Calculated properties

At the r2SCAN+rVV10 level, the (110) ZnZr3N surface (space group Cmcm) (6.4 Å film) shows a workfunction of 3.35 eV.
At the LDA level, the (100) surface of ScRu2P2 (space group I4/mmm) (4.0 Å film) shows a workfunction of 4.93 eV.
According to r2SCAN, the (100) Ir3MoTi4 surface (space group I4/mmm) (6.6 Å film) has a workfunction of 4.55 eV.
According to r2SCAN+SOC, the (110) Ir2TaZr surface (space group P4/mmm) (6.3 Å film) has a workfunction of 4.16 eV.